Computed values

Hf diffusion along the coincidence interface of Cu(111) with bcc Ta(110) (14:10 surface cells in registry, relative rotation 10.2°, tantalum strained by 3.1% and -2.7%) was studied in RPBE (remark: the same calculation in r2SCAN missed its lab check; an idealized interface), where its migration energy of the Hf–vacancy pair on Cu sites along [-101] equals 1.35 eV and its migration energy of the Hf–vacancy pair on Cu sites along [1-21] equals 1.35 eV.